Formula & System & Method & Remark & ¹⁷O quadrupole coupling constant (C_Q) [MHz] & EFG tensor asymmetry \\
\hline
amorphous InGaZnO4 (cooled at 270 K/ps) & O atom (bonded to 1 In and 3 Zn; 3.06 Å from the defect) at interstitial H (charge -1; as a hydroxyl; nearest metals Zn at 2.1 Å, Ga at 2.3 Å, Ga at 2.5 Å, In at 2.9 Å and In at 3.2 Å) & r2SCAN & such values missed their lab check; a learned potential made the glass; metals trap two of the electrons, and in HSE06 such forms are almost never as stable as charge +1; includes a lasting rearrangement of the glass & 2.14 & 0.48 \\